First-principles data

amorphous InGaZnO4 of low density (5.53 g/cm³), O atom (neighbours Zn at 1.91 Å (which has 4 O), Zn at 2.04 Å (4 O), In at 2.18 Å (6 O), In at 2.25 Å (5 O)), defect-free, quenched sample 1, 1 eV broadening, energy scale calibrated to ZnO's measured peak / LAK with a full core hole on r2SCAN geometries (remark: such values missed their lab check; a learned potential made the glass) / O K-edge absorption onset at a cross section of 0.25 Mb 531.71 eV / centroid energy of the O K-edge absorption spectrum between 528 and 548 eV 538.39 eV / O K-edge XAS peak position (1st of 6 peaks) 533.3 eV / O K-edge absorption peak energy (2nd of 6 peaks) 535.5 eV / O K-edge XAS peak energy E_peak (3rd of 6) 537.7 eV / X-ray absorption peak energy E_p (O K edge, 4th of 6 peaks) 539.7 eV